formula  symmetry  case  theory  result
NbO2 (niobium dioxide)  I4_1/amd, #141  uniaxial [001] strain of +3%  LDA  D(E) averaged from about 0.2 eV below to about 0.2 eV above E_F 0.253 states/eV per atom; E_strain 8.508 meV per atom; uniaxial stress (tension positive) 7.987 GPa
PtP2 (platinum diphosphide)  C2/c, #15  -  SevenNet-l3i5 (machine-learned potential)  compression modulus 95 GPa